[r2SCAN on HSE06 geometries] wurtzite AlN [P63mc], Be on Al's site next to Zr on Al's site, charge +1, spin 1/2, about C1 symmetry: total spin-up minus spin-down population of the Al atoms = 0.00 electrons, total spin-up minus spin-down population of the Be atoms = 0.00 electrons, total spin-up minus spin-down population of the N atoms = 0.99 electrons, total spin-up minus spin-down population of the Zr atoms = 0.00 electrons
[DD-PBE0 on HSE06 geometries] α-Al2O3, Mg substitutional on Al complexed with a Hf substitutional on Al, charge +1, spin 1/2, about C1 symmetry: total spin-up minus spin-down population of the Al atoms = -0.02 electrons, total spin-up minus spin-down population of the Hf atoms = 0.00 electrons, total spin-up minus spin-down population of the Mg atoms = 0.01 electrons, total spin-up minus spin-down population of the O atoms = 1.02 electrons